Computed values

NH3 adsorbed on α-quartz SiO2(10-10) with 7.6 vicinal silanols per nm², not dissociated, surface concentration 0.76E14 cm-2 by ωB97M-V//r2SCAN+rVV10 (remark: the same calculation in r2SCAN+rVV10 missed its lab check) -> E_slab+ads − E_slab − E_ads,free -0.65 eV